Computed values

| Compound | Symmetry | Method | Magnetization M [μB/atom] |
|---|---|---|---|
| Zn4PtO5 | P42/mmc | DFT-r2SCAN | 0.0 |